DFT results

When monoclinic Br6 Cs2 Pu1 Rb1 (space group P21/c) is calculated with r²SCAN+U, the net magnetic moment is 0.50 μB per atom.

We ran r²SCAN on orthorhombic Ga4 Hf1 Rh1 (space group Cmcm) and found that its nearest neighbours (Rh–Ga) is 2.42 Å, its nearest neighbours (Ga–Ga) is 2.63 Å and its nearest neighbours (Hf–Ga) is 2.72 Å.